First-principles data

According to r2SCAN meta-GGA, a Zn atom (neighbours O at 1.95, 1.98, 2.03 and 2.13 Å; nearest metal Zn at 2.87 Å; 3.05 Å from the defect) at an O vacancy (charge +1; the missing O was bonded to 4 Zn; nearest metals Zn at 1.8 Å, Zn at 2.3 Å, Zn at 2.5 Å, Zn at 2.7 Å and Zn at 3.1 Å) in amorphous gallium-zinc oxide (1:5 Ga:Zn) (remark: a learned potential made the glass; it may ionize in a larger cell; this form is never the stable one in HSE06) has a s contribution to the local spin moment in the PAW sphere of 0.006 electrons, a p-projected spin density integrated over the atomic PAW sphere of 0.005 electrons and a d-orbital spin population in the atom's PAW sphere of 0.005 electrons.
According to harmonic transition-state theory on RPBE//rev-vdW-DF2, the reaction Ti(N(CH3)2)2Cl2* + H* → Ti(N(CH3)2)Cl2* + HN(CH3)2* on Si-terminated C54-TiSi2(111) has a 200 °C forward rate constant per site at unit coverages, log10(k/s⁻¹) of 2.1, a 300 °C forward rate constant per site at unit coverages, log10(k/s⁻¹) of 4.2, a 400 °C forward rate constant per site at unit coverages, log10(k/s⁻¹) of 5.7 and a log10 of the backward rate constant in site⁻¹ s⁻¹ at 300 °C and unit coverages of 0.5.
According to DFT-LDA, Ba-substituted perovskite SrHfO3 (2 Ba on Sr sites per 8 formula units) (1 SQS cell, unstressed, sp. gr. P21/m, apc ≤ bpc ≤ cpc, monodomain, 0 K, const. strain) (remark: the same calculation in r2SCAN+rVV10 missed its lab check) has a smallest principal value of the zero-frequency dielectric tensor of 27.1, a middle eigenvalue of the static dielectric tensor of 31.8 and a static dielectric constant εs (largest principal component) of 34.2.
According to PBE0-D3(BJ), the gas-phase reaction Si(OMe)3(hfac) → Si(OMe)3 + hfac (hfac: hexafluoroacetylacetonato) (remark: not checked against measurements) has a bond dissociation enthalpy, ΔH_298 of 441.8 kJ/mol and an entropy of reaction at 298 K and 1 bar of 215 J/(mol K).
At the ωB97M-V/SMD//B3LYP-D4 level, the aqueous cleavage of the Si-N bond of Si(CH3)(OH)2-NHSiH3 (a cluster model of SiCN) by F⁻ (3 further explicit waters, etchant at 1 mol/L, associative path) (remark: this method missed its lab check) shows an electronic energy of the entrance-channel complex relative to the separated-reactant asymptote of -59.6 kJ/mol, an electronic energy of the first saddle point (Si–F bond formation) measured from the separated reactants of -22.1 kJ/mol, a first-intermediate (adduct) electronic energy relative to the free reactants of -38.1 kJ/mol, a ΔE(TS2, H transfer) relative to separated reactants of 6.3 kJ/mol, an electronic energy of the addition intermediate Int2 relative to the separated-reactant asymptote of -9.9 kJ/mol and a ΔEel(TS3, Si–N cleavage + H transfer) vs. separated reactants of -5.8 kJ/mol.
According to HISS, a threefold-coordinated Si atom bonded to two Ge and one O close to the interface between a HfO2/SiO2 bilayer and Si0.75Ge0.25(001) epitaxially strained to Si (0.4 Å into the Si0.75Ge0.25 from interface 4, the lower (001) face of Si0.75Ge0.25 against SiO2, total charge 0, reaction: Si-H → bare Si + H in a nearby bond) (remark: one path at one site in one model; the bonds that change differ from those named; the same calculation in HSE06 missed its lab check) has a forward reaction barrier of 3.19 eV, an activation energy of the reverse reaction of 1.32 eV and a reaction energy of 1.87 eV.
At the r2SCAN meta-GGA level, cubic cobalt disilicide (Fm-3m) (fluorite structure, [111] tension at a constant hydrostatic pressure of 4 GPa, other stress components relaxed, stress and strain relative to the hydrostatic state) (remark: the structure may change to another form before the highest stress; past the first instability in r2SCAN) shows a transverse strain along [1-10] at 25% tensile strain of -5.7 %, a transverse strain along [1-10] at 27.5% tensile strain of -6.1 %, a transverse strain along [1-10] at 30% tensile strain of -6.5 %, a transverse strain along [1-10] at 32.5% tensile strain of -7.0 %, a transverse strain along [1-10] at 35% tensile strain of -7.6 % and a transverse strain along [1-10] at 37.5% tensile strain of -8.5 %.
At the PBE0-D3(BJ) level, the gas-phase reaction CoF2 + SiH4 → CoHF + SiH3F (remark: not checked against measurements; oxidative addition wasn't searched) shows a ΔH^‡ at 298 K for one step, referenced to isolated reactants of 16.7 kJ/mol and an entropy of the transition state relative to the separated reactants at 298 K and 1 bar, single step of -113 J/(mol K).
According to HISS, vacant O site near the boundary between Al2O3 and Al0.25Ga0.75N(0001) (Al2O3/Al0.25Ga0.75N interface #1 (Ga-polar, (0001)), 3.6 Å on the amorphous Al2O3 side, bonded to 3 Al) (remark: one site in one model; a metastable level in HSE06; includes a wider rearrangement of the stack; not converged with the cell's size; the same calculation in HSE06 missed its lab check) has a (+1/0) charge transition level above the VBM of Al0.25Ga0.75N of 3.71 eV.
At the LAK on r²SCAN geometries level, an In atom (bonded to 5 O; 3.96 Å from the defect) at interstitial H (charge +1; as a hydroxyl; nearest metals In at 2.7 Å, In at 2.7 Å, In at 2.8 Å, In at 3.0 Å and In at 3.1 Å) in amorphous InGaZnO_x (In/Ga/Zn molar ratio 4/1/1) (remark: such values missed their lab check, which had only other elements; a learned potential made the glass; the structure isn't a minimum in HSE06; includes a lasting rearrangement of the glass) shows a ¹¹⁵In quadrupole coupling C_Q (eQV_zz/h) of 205 MHz.
At the transition-state theory on optB88-vdW//r²SCAN+rVV10 (no better than guessing on published processes) level, the initial uptake of HfCl4 after the inhibitor acetic acid (100 Pa; a layer with a one-molecule gap in each cell wherever it stays) on native molybdenum oxide, modeled as amorphous MoO3 with 4.1 OH groups per nm², compared with amorphous SiO2 with 4.1 OH groups per nm² (precursor partial pressure 10 Pa) (remark: r2SCAN+rVV10 missed its lab check on sticking probabilities; first steps on ideal surfaces, not a film's selectivity; one patch of a glass that a learned potential made; the slab has a lower form; this approach missed its lab check on selectivity; uptake on SiO2 may be too low; uptake on oxidised Mo is rough) shows a log₁₀ of the uptake-rate ratio of oxidized Mo to SiO2 at 150 °C of 0.0.
According to DFT (PBEsol), Ba-substituted perovskite SrTiO3 (1 Ba on Sr sites per 4 formula units) (stress-free, space group Pm, pseudocubic axes a ≤ b ≤ c) (remark: the same calculation in r2SCAN+rVV10 missed its lab check; a lower form of the perovskite cell exists; the cell is polar, so this may be a frozen ferroelectric's response; omits the quantum motion that keeps real SrTiO3 non-polar) has a frequency of the soft mode polarized along a of 74 cm⁻¹, a frequency of the soft mode polarized along b of 96 cm⁻¹, a c-axis soft-mode frequency of 96 cm⁻¹, a soft-mode fraction of the ionic dielectric tensor component ε_ion,aa of 0.89, a soft-mode fraction of the ionic dielectric constant along b of 0.31 and a soft-mode fraction of the ionic dielectric constant along c of 0.31.